Al1 O6 Sb1 Sr2 (Fm3̄m), n-type conduction by r²SCAN + SOC -> Seebeck coefficient S at room temperature and doping concentration 1e+18 cm⁻³ -351 μV K⁻¹, Seebeck coefficient S at room temperature and doping concentration 1e+19 cm⁻³ -166 μV K⁻¹, Seebeck coefficient S at room temperature and doping concentration 1e+20 cm⁻³ -47 μV K⁻¹
TlSe-type indium monotelluride, valence-band holes by HSE06 + SOC -> Seebeck coefficient S at room temperature and doping concentration 1e+18 cm⁻³ 177 μV K⁻¹, Seebeck coefficient S at room temperature and doping concentration 1e+19 cm⁻³ 185 μV K⁻¹, Seebeck coefficient S at room temperature and doping concentration 1e+20 cm⁻³ 49 μV K⁻¹
Nb2 O8 Zn1 Zr1 (P2), n-type conduction by r²SCAN + SOC -> Seebeck coefficient S at room temperature and doping concentration 1e+18 cm⁻³ -698 μV K⁻¹, Seebeck coefficient S at room temperature and doping concentration 1e+19 cm⁻³ -500 μV K⁻¹, Seebeck coefficient S at room temperature and doping concentration 1e+20 cm⁻³ -306 μV K⁻¹, Seebeck coefficient S at room temperature and doping concentration 1e+21 cm⁻³ -134 μV K⁻¹
anatase hafnia (I4₁/amd), n-type conduction by r²SCAN + SOC -> Seebeck coefficient S at room temperature and doping concentration 1e+18 cm⁻³ -459 μV K⁻¹, Seebeck coefficient S at room temperature and doping concentration 1e+19 cm⁻³ -265 μV K⁻¹, Seebeck coefficient S at room temperature and doping concentration 1e+20 cm⁻³ -100 μV K⁻¹, Seebeck coefficient S at room temperature and doping concentration 1e+21 cm⁻³ -24 μV K⁻¹
gold monoiodide (P4₂/ncm), n-type conduction by r²SCAN + SOC -> Seebeck coefficient S at room temperature and doping concentration 1e+18 cm⁻³ -560 μV K⁻¹, Seebeck coefficient S at room temperature and doping concentration 1e+19 cm⁻³ -364 μV K⁻¹, Seebeck coefficient S at room temperature and doping concentration 1e+20 cm⁻³ -187 μV K⁻¹, Seebeck coefficient S at room temperature and doping concentration 1e+21 cm⁻³ -66 μV K⁻¹
Cl2 Hg3 O2 (P2₁/c), valence-band holes by r²SCAN + SOC (remark: The undoped crystal's own electrons and holes change the coefficient by 10 μV/K or more up to 10¹⁹ per cm³ at 600 K and up to 10²⁰ at 900 K, and the second set's often at heavier doping and lower temperature too. Those values, of which some even have their sign reversed, hang on the gap, and on giving electrons and holes the same relaxation time. r2SCAN usually makes a gap too narrow. HSE06 gives these bands a gap of 1.29 eV) -> Seebeck coefficient S at room temperature and doping concentration 1e+18 cm⁻³ 677 μV K⁻¹, Seebeck coefficient S at room temperature and doping concentration 1e+19 cm⁻³ 480 μV K⁻¹, Seebeck coefficient S at room temperature and doping concentration 1e+20 cm⁻³ 286 μV K⁻¹, Seebeck coefficient S at room temperature and doping concentration 1e+21 cm⁻³ 114 μV K⁻¹
columbite-type zinc metavanadate, valence-band holes by HSE06 + SOC -> Seebeck coefficient S at room temperature and doping concentration 1e+18 cm⁻³ 720 μV K⁻¹, Seebeck coefficient S at room temperature and doping concentration 1e+19 cm⁻³ 522 μV K⁻¹, Seebeck coefficient S at room temperature and doping concentration 1e+20 cm⁻³ 327 μV K⁻¹, Seebeck coefficient S at room temperature and doping concentration 1e+21 cm⁻³ 157 μV K⁻¹
CaLa2PtO6 (P21/c), holes by r²SCAN + SOC (remark: The holes are so heavy that they may hop rather than move in bands, which the calculation assumes) -> Seebeck coefficient S at room temperature and doping concentration 1e+18 cm⁻³ 721 μV K⁻¹, Seebeck coefficient S at room temperature and doping concentration 1e+19 cm⁻³ 522 μV K⁻¹, Seebeck coefficient S at room temperature and doping concentration 1e+20 cm⁻³ 326 μV K⁻¹, Seebeck coefficient S at room temperature and doping concentration 1e+21 cm⁻³ 143 μV K⁻¹